Formula & System & Functional & Remark & Result \\
\hline
hydrogenated amorphous silicon carbonitride (SiCN:H) with 39% H (modelled as Si36N22C28H54) & reaction Si-CH3 + H2O → Si-OH + CH4 of one molecule with one Si-CH3 bond, at one 1.85 Å bond picked for a low product, with the attacked Si bonded to 2 N and 2 C, and the leaving C to 3 H and 1 Si at angles of 108°, 110° and 114° to the bond & rev-vdW-DF2 on r2SCAN+rVV10 geometries & the same calculation in r2SCAN+rVV10 missed its lab check on reaction energies; the glass is a bond-switching model & reaction energy (relative to the gas-phase molecule and pristine glass, by-product in the gas phase, negative if exothermic) -1.67 eV \\
reaction Ni(CH3CH(CH3)NC(CH2)NCH(CH3)CH3)* → Ni* + CH3CH(CH3)NC(CH2)NCH(CH3)CH3* on Ni/Si-terminated NiSi(111) & - & r2SCAN+rVV10//rev-vdW-DF2 & this method puts whole depositions too far uphill & reaction energy at infinite separation of the adsorbed species -0.09 eV \\
cyclo[CH(O)CHCHCHCH]_ads → Cp_ads + O_ads on the (110) facet of Mo & - & RPBE//rev-vdW-DF2 & not checked against measurements & reaction energy at infinite separation of the adsorbed species -1.65 eV \\
the reaction Ti(N(CH3)2)2(Cp)* → Ti(N(CH3)2)(Cp)* + N(CH3)2* on Si-terminated C49-TiSi2(021) (axes a < c < b) & - & rev-vdW-DF2 & this method puts whole depositions too far uphill & reaction energy at infinite separation of the adsorbed species -0.89 eV \\
surface reaction RuH(ads) → Ru(ads) + H(ads) on Ru(0001) & - & rev-vdW-DF2 & this method puts whole depositions too far uphill & reaction energy at infinite separation of the adsorbed species -0.24 eV \\
MoH2(a) + H(a) → MoH(a) + H2(a) reaction on the Si-terminated (10-11) slab of hexagonal MoSi2 & - & r2SCAN+rVV10//rev-vdW-DF2 & this method puts whole depositions too far uphill; the surface itself rearranges; an adsorbed atom has sunk below the surface & reaction energy at infinite separation of the adsorbed species 1.06 eV \\
*CCCHO → *CCCO + *H over Rh(211) & - & RPBE//rev-vdW-DF2 & not checked against measurements & reaction energy at infinite separation of the adsorbed species -0.67 eV \\
reaction AlH2(iPr-amd)* → AlH(iPr-amd)* + H* on Al-terminated θ-CuAl2(001) & iPr-amd: N,N'-diisopropylacetamidinate & RPBE//rev-vdW-DF2 & this method puts whole depositions too far uphill & reaction energy at infinite separation of the adsorbed species 0.12 eV \\